DFT results

orthorhombic Ta$_3$CAs (Cmcm), interstitial Ni atom ($\mathrm{Ni_{i}}$)
functional: r²SCAN
Ni–host binding energy for a single guest atom: -2.67 eV
volume occupied by a single inserted Ni atom: 20.4 Å³
change in total magnetic moment of the cell on adding one Ni atom: 0.00 μ_B